Simulation summary

Ag2Au5Mn (space group I4/mmm, No. 139) was studied in SevenNet-0 (machine-learned potential), where its shear modulus (Hill average) equals 5.19 GPa, its Young's modulus (Hill average) equals 15.31 GPa, its elastic constant C11 equals 115.5 GPa, its elastic constant C12 equals 97.86 GPa, its elastic constant C13 equals 105.6 GPa and its elastic constant C33 equals 131.2 GPa.
Within GGA-PBEsol, LuY2Mg3N3O3 (space group C2/m, No. 12) is found to have a shear modulus (Hill average) of 119.0 GPa, a Young's modulus (Hill average) of 286.1 GPa, a Poisson's ratio (Hill average) of 0.202, a longitudinal speed of sound in a polycrystal of 7.402 km/s and a transverse speed of sound in a polycrystal of 4.524 km/s.
Within SevenNet-0 (machine-learned potential), Sn2Mo (space group Fddd, No. 70) is found to have a shear modulus (Hill average) of 27.59 GPa, a Young's modulus (Hill average) of 76.24 GPa, a Poisson's ratio (Hill average) of 0.382, a longitudinal speed of sound in a polycrystal of 4.097 km/s, a transverse speed of sound in a polycrystal of 1.791 km/s and an elastic Debye temperature of 216.7 K.
GaBP2 (space group R3m, No. 160) (on the lattice of GaBAs2) was studied in GGA-PBEsol, where its shear modulus (Hill average) equals 62.10 GPa, its Young's modulus (Hill average) equals 137.3 GPa, its elastic constant C11 equals 135.9 GPa, its elastic constant C12 equals 20.61 GPa and its elastic constant C13 equals 8.98 GPa.
Within PET-MAD-S 1.6 (machine-learned potential), Au2Mo3 (space group I4/mmm, No. 139) (on the lattice of Nb3Au2) is found to have a shear modulus (Hill average) of 48.23 GPa, a Young's modulus (Hill average) of 128.3 GPa, an elastic constant C11 of 167.2 GPa, an elastic constant C12 of 114.6 GPa, an elastic constant C13 of 102.6 GPa and an elastic constant C33 of 163.2 GPa.
Within PET-OMat-S (machine-learned potential), Zr2HfCo2S8 (space group C2/m, No. 12) is found to have a shear modulus (Hill average) of 45.13 GPa, a Young's modulus (Hill average) of 111.6 GPa, a Poisson's ratio (Hill average) of 0.236, a longitudinal speed of sound in a polycrystal of 5.109 km/s, a transverse speed of sound in a polycrystal of 3.002 km/s and an elastic Debye temperature of 372.9 K.
Within EAM (force field), Ni2Mo (space group P6/mmm, No. 191) is found to have a shear modulus (Hill average) of 48.42 GPa, a Young's modulus (Hill average) of 129.2 GPa, an elastic constant C11 of 222.5 GPa, an elastic constant C12 of 102.7 GPa, an elastic constant C13 of 65.64 GPa and an elastic constant C33 of 255.9 GPa.
Within r²SCAN, chalcopyrite ZnGeAs2 (space group I-42d) (at 0.5 GPa) is found to have a shear modulus (Hill average) of 44.99 GPa, a Young's modulus (Hill average) of 112.1 GPa, an elastic constant C11 of 114.7 GPa, an elastic constant C12 of 52.31 GPa and an elastic constant C13 of 53.23 GPa.
Within r²SCAN, GaHg2CsTe4 (space group I222, No. 23) (on the lattice of CsHg2InTe4) is found to have a shear modulus (Hill average) of 6.18 GPa, a Young's modulus (Hill average) of 15.15 GPa, a Poisson's ratio (Hill average) of 0.225, a longitudinal speed of sound in a polycrystal of 1.778 km/s and a transverse speed of sound in a polycrystal of 1.059 km/s.
Within PET-MAD-S 1.6 (machine-learned potential), Mo2NbW5 (space group Cmmm) (on the lattice of Ta2NbW5) is found to have a shear modulus (Hill average) of 91.76 GPa, a Young's modulus (Hill average) of 236.8 GPa, a Poisson's ratio (Hill average) of 0.290, a longitudinal speed of sound in a polycrystal of 4.547 km/s, a transverse speed of sound in a polycrystal of 2.473 km/s and an elastic Debye temperature of 321.6 K.
Within PBEsol+D3(BJ), Cu2HgSnSe4 (space group I-4) is found to have a shear modulus (Hill average) of 16.41 GPa, a Young's modulus (Hill average) of 45.48 GPa, an elastic constant C11 of 77.54 GPa, an elastic constant C12 of 61.27 GPa, an elastic constant C13 of 60.21 GPa and an elastic constant C33 of 80.10 GPa.
Within PET-OMAD-S (machine-learned potential), In4Sc5Ge (space group P4/mmm, No. 123) is found to have a shear modulus (Hill average) of 37.74 GPa, a Young's modulus (Hill average) of 96.27 GPa, an elastic constant C11 of 115.3 GPa, an elastic constant C12 of 40.64 GPa, an elastic constant C13 of 54.62 GPa and an elastic constant C33 of 114.3 GPa.
Within r²SCAN, VBa2O3H (space group Immm, No. 71) is found to have a shear modulus (Hill average) of 52.82 GPa, a Young's modulus (Hill average) of 134.8 GPa, a Poisson's ratio (Hill average) of 0.276, a longitudinal speed of sound in a polycrystal of 5.353 km/s, a transverse speed of sound in a polycrystal of 2.978 km/s and an elastic Debye temperature of 401.1 K.
Within PET-OMAD-S (machine-learned potential), HgMg2S2Te (space group P3m1) is found to have a shear modulus (Hill average) of 12.23 GPa, a Young's modulus (Hill average) of 33.75 GPa, an elastic constant C11 of 66.07 GPa, an elastic constant C12 of 39.87 GPa, an elastic constant C13 of 33.98 GPa and an elastic constant C33 of 73.84 GPa.
Within PET-OMat-S (machine-learned potential), Ti2NbCr3N6 (space group P3m1, No. 156) is found to have a shear modulus (Hill average) of 128.6 GPa, a Young's modulus (Hill average) of 325.7 GPa, an elastic constant C11 of 416.2 GPa, an elastic constant C12 of 142.6 GPa, an elastic constant C13 of 156.8 GPa and an elastic constant C33 of 351.8 GPa.
Ni4PtPd2Fe (space group P2/m, No. 10) was studied in EAM (force field), where its shear modulus (Hill average) equals 51.99 GPa, its Young's modulus (Hill average) equals 142.0 GPa, its highest zone-centre vibration of the computed cell equals 271.6 cm⁻¹, its energy relative to the Pmmm order equals 2.539 meV/atom, its Poisson's ratio (Hill average) equals 0.365 and its longitudinal speed of sound in a polycrystal equals 4.571 km/s.
Within r²SCAN, TaCrAl6 (space group P4/mmm) (remark: doubtful) is found to have a shear modulus (Hill average) of 104.7 GPa, a Young's modulus (Hill average) of 244.1 GPa, an elastic constant C11 of 233.3 GPa, an elastic constant C12 of 84.65 GPa, an elastic constant C13 of 50.31 GPa and an elastic constant C33 of 259.8 GPa.
CuAg2La2 (space group C2/m, No. 12) was studied in PET-MAD-S 1.6 (machine-learned potential), where its shear modulus (Hill average) equals 16.94 GPa, its Young's modulus (Hill average) equals 46.53 GPa, its Poisson's ratio (Hill average) equals 0.374, its longitudinal speed of sound in a polycrystal equals 3.345 km/s, its transverse speed of sound in a polycrystal equals 1.503 km/s and its elastic Debye temperature equals 173.4 K.
Within SevenNet-l3i5 (machine-learned potential), Ir7Ge (space group Fm-3m, No. 225) is found to have a shear modulus (Hill average) of 102.2 GPa, a Young's modulus (Hill average) of 278.3 GPa, an elastic constant C11 of 425.0 GPa, an elastic constant C12 of 291.2 GPa, an elastic constant C44 of 135.8 GPa and a Poisson's ratio (Hill average) of 0.362.
La2CaO4 (space group Fd-3m, No. 227) was studied in GGA-PBEsol, where its shear modulus (Hill average) equals 35.87 GPa, its Young's modulus (Hill average) equals 95.79 GPa, its elastic constant C11 equals 137.4 GPa, its elastic constant C12 equals 76.71 GPa and its elastic constant C44 equals 40.11 GPa.
ZnCe3N (space group P4/mmm, No. 123) was studied in SevenNet-0 (machine-learned potential) (remark: doubtful: it relaxed to a cell whose proportions differ from the given one's by over 8%), where its shear modulus (Hill average) equals 33.25 GPa, its Young's modulus (Hill average) equals 85.66 GPa, its elastic constant C11 equals 99.24 GPa, its elastic constant C12 equals 57.63 GPa, its elastic constant C13 equals 41.86 GPa and its elastic constant C33 equals 125.5 GPa.
Within PET-OMat-S (machine-learned potential), Y2MgS3 (space group P-3m1, No. 164) is found to have a shear modulus (Hill average) of 41.74 GPa, a Young's modulus (Hill average) of 106.8 GPa, an elastic constant C11 of 128.4 GPa, an elastic constant C12 of 52.77 GPa, an elastic constant C13 of 59.00 GPa and an elastic constant C33 of 126.0 GPa.
Within MACE-MPA-0 (machine-learned potential), MnCuRbTe2 (space group I-4m2, No. 119) is found to have a shear modulus (Hill average) of 11.77 GPa, a Young's modulus (Hill average) of 30.05 GPa, an elastic constant C11 of 51.25 GPa, an elastic constant C12 of 8.38 GPa, an elastic constant C13 of 13.50 GPa and an elastic constant C33 of 31.80 GPa.
PbSn3Co2 (space group Fmm2, No. 42) was studied in PET-OMat-S (machine-learned potential), where its shear modulus (Hill average) equals 44.71 GPa, its Young's modulus (Hill average) equals 114.2 GPa, its Poisson's ratio (Hill average) equals 0.277, its longitudinal speed of sound in a polycrystal equals 3.846 km/s, its transverse speed of sound in a polycrystal equals 2.137 km/s and its elastic Debye temperature equals 264.4 K.
Within MACE-MPA-0 (machine-learned potential), Zn2Ge (space group Fm-3m, No. 225) is found to have a shear modulus (Hill average) of 6.58 GPa, a Young's modulus (Hill average) of 19.04 GPa, an elastic constant C11 of 62.20 GPa, an elastic constant C12 of 59.68 GPa, an elastic constant C44 of 16.37 GPa and a Poisson's ratio (Hill average) of 0.448.
In4NP2As (space group C2, No. 5) was studied in PET-OMat-S (machine-learned potential), where its shear modulus (Hill average) equals 31.18 GPa, its Young's modulus (Hill average) equals 80.49 GPa, its highest zone-centre vibration of the computed cell equals 440.4 cm⁻¹, its energy relative to the Pmm2 order with 29% unlike pairs equals -23.60 meV/atom, its Poisson's ratio (Hill average) equals 0.291 and its Vickers hardness (empirical estimate) equals 4.709 GPa.
Within r²SCAN, Cs3TeO3F3 (space group R3) is found to have a shear modulus (Hill average) of 12.52 GPa, a Young's modulus (Hill average) of 33.37 GPa, an elastic constant C11 of 50.00 GPa, an elastic constant C12 of 25.89 GPa and an elastic constant C13 of 27.36 GPa.
Ni6Pt2Co (space group C2/m, No. 12) was studied in EAM (force field), where its shear modulus (Hill average) equals 68.42 GPa, its Young's modulus (Hill average) equals 184.2 GPa, its Poisson's ratio (Hill average) equals 0.346, its longitudinal speed of sound in a polycrystal equals 4.742 km/s, its transverse speed of sound in a polycrystal equals 2.301 km/s and its elastic Debye temperature equals 341.6 K.
barium monosulfide (space group P63/mmc, No. 194) was studied in r²SCAN, where its shear modulus (Hill average) equals 22.74 GPa, its Young's modulus (Hill average) equals 58.02 GPa, its elastic constant C11 equals 66.55 GPa, its elastic constant C12 equals 32.41 GPa and its elastic constant C13 equals 23.06 GPa.
Within SevenNet-l3i5 (machine-learned potential), FeRhSr2Si2 (space group P-4m2, No. 115) is found to have a shear modulus (Hill average) of 8.26 GPa, a Young's modulus (Hill average) of 20.06 GPa, an elastic constant C11 of 76.35 GPa, an elastic constant C12 of 20.89 GPa, an elastic constant C13 of 0.33 GPa and an elastic constant C33 of 1.47 GPa.
Within PET-OMat-S (machine-learned potential), BiPu4N3 (space group Pm-3m, No. 221) is found to have a shear modulus (Hill average) of 54.87 GPa, a Young's modulus (Hill average) of 136.9 GPa, an elastic constant C11 of 218.9 GPa, an elastic constant C12 of 25.95 GPa, an elastic constant C44 of 36.90 GPa and a Poisson's ratio (Hill average) of 0.247.
Within r²SCAN, Cs2BaZn2Se4 (space group C2/m) is found to have a shear modulus (Hill average) of 12.42 GPa, a Young's modulus (Hill average) of 30.66 GPa, a Poisson's ratio (Hill average) of 0.234, a longitudinal speed of sound in a polycrystal of 2.764 km/s and a transverse speed of sound in a polycrystal of 1.629 km/s.